DFT results

| crystal | symmetry | system | theory | remark | result |
|---|---|---|---|---|---|
| Co5Ni6Rh | Cmmm | - | r2SCAN with spin–orbit coupling | - | MAE per unit volume 0.85 MJ/m³; magnetocrystalline anisotropy energy 0.063 meV per magnetic atom; μ₀H_a 1.6 T; hardness parameter κ 0.77; BH_max limit 355 kJ/m³ |
| As8Te9 | R-3m | - | HSE06 with spin–orbit coupling | - | intrinsic Seebeck coefficient at 900 K with DOS scattering -9 μV/K |
| CuHg2BS4 | I-4 | S vacancy | HSE06 | further charges may be stable | (+2/0) defect level above the top of the valence band 0.39 eV; (+2/0) defect level below the bottom of the conduction band 0.86 eV |
| BaMg2IrGa | P4/mmm | - | r²SCAN | - | volume per atom 25.1 Å³ per atom |
| ZnLaSbO | P4/nmm | F incorporated on the O sublattice (F_O), in the growth that favours it most | r2SCAN with HSE06 band edges | further charges may be stable | formation energy at the VBM for charge state +1 -0.14 eV; formation energy at the VBM for charge state 0 0.44 eV |
| Ru2MnZr3 | P4/mmm | - | r2SCAN with spin–orbit coupling | - | MAE per unit volume -0.43 MJ/m³; magnetocrystalline anisotropy energy -0.28 meV per magnetic atom |
| MgBi2S4 | C2/m | - | HSE06 with spin–orbit coupling | - | undoped Seebeck coefficient along the second-best conducting direction at 900 K -63 μV/K; Seebeck coefficient α without doping (third most conductive axis, T = 900 K) 55 μV/K |
| MoScN2 | R-3m | - | r²SCAN | - | daylight transmittance of a 10 nm film 35 % |
| AuCuO2 | P63/mmc | 197Au Mössbauer parameters | r²SCAN | - | Au quadrupole splitting -2.51 mm/s; EFG tensor eigenvalue V_zz for Au -23.7 ×10²¹ V/m²; asymmetry parameter η of the Au EFG tensor 0.00 |
| OsCs2F6 | I4/mmm | - | r²SCAN | - | EFG tensor eigenvalue V_zz for Os 37.7 ×10²¹ V/m²; asymmetry parameter η of the Os EFG tensor 0.00 |
| rhombohedral AlLaO3 | - | Ca–Sr complex (Ca_La–Sr_La) | HSE06 | the host may rearrange around Ca_La–Sr_La(0) | pair binding energy (neutral defects, > 0 is attractive) 0.62 eV |
| Co3FeTi2 | R-3m | - | r²SCAN | - | Young modulus 189 GPa; elastic anisotropy index Aᵁ 1.5 |
| Al3Ag2IrZrHf2 | Amm2 | - | r²SCAN | - | EFG tensor eigenvalue V_zz for Ir -14.4 ×10²¹ V/m²; asymmetry parameter η of the Ir EFG tensor 0.04; unsigned quadrupole coupling constant (QCC) of Ir 283 MHz; highest Ir NQR frequency 142 MHz |
| TiCaTeO6 | P312 | Al incorporated on the Ti sublattice (Al_Ti), in the growth that favours it most | r2SCAN with HSE06 band edges | - | formation energy at the VBM for charge state 0 1.47 eV |
| Y2CuInS4 | Cmcm | - | HSE06 with spin–orbit coupling | - | intrinsic charge-carrier density (n_i, 600 K) 1.1e+14 cm^-3 |
| Ba2BN2F | Pnma | at 300 K | r²SCAN | - | median mean free path of heat carriers 19 nm; median phonon scattering time for heat-carrying modes 10 ps |